DFT results

Sr<sub>2</sub>Cu<sub>2</sub>Zn intermetallic (C2/m, no. 12) by HSE06 → calculated E<sub>gap</sub> 0.0 eV